wurtzite Al$_{0.67}$Sc$_{0.33}$N doped with 16.7% Ga on the cation sites, film orientation (0001), 0% biaxial strain, single quasi-random Al$_{24}$Sc$_{16}$Ga$_8$N$_{48}$ supercell, mono-domain by GGA-PBEsol (remark: not checked against measurements) -> piezoelectric constant e33 2.43 C/m², piezoelectric constant e31 -0.72 C/m², piezoelectric constant e15 -0.26 C/m², piezoelectric constant e31,f of a clamped film -2.31 C/m²
Zn(Me-amd) adsorbed on Ir(111), Me-amd: N,N'-dimethylacetamidinate by rev-vdW-DF2 (remark: some starts fell apart, so it may be short-lived) -> net Bader charge on the adsorbate 0.20 e, work function change on adsorption (one adsorbate per 1.03 nm²) -1.87 eV, highest harmonic wavenumber of the adsorbate 3084 cm-1